DFT results

Formula & Space group & Case & Method & Remark & Result \\
\hline
wurtz-stannite Cu2HgSiS4 & - & C incorporated on the S sublattice (site 1 of 3), 1 in 16 & r2SCAN & - & lattice constant a 7.415 Å; lattice parameter b 6.454 Å; c 6.288 Å; mean dopant-site bond length (CN = 4) 1.952 Å; change in average atomic volume -2.112 % \\
corundum-type Mg4Ta2O9 & - & - & PBEsol & doubtful & harmonic average of the effective mass of holes over crystal directions 2.724 m0 \\
Zr2TiS4Se2 & Cm & sheet, 1 layer & optB88-vdW & - & ionization potential 6.12 eV \\
Rb3Mn2Br7 & I4/mmm & - & mTASK & not the ground state & largest single-site spin moment (m_max) 4.684 Bohr magnetons \\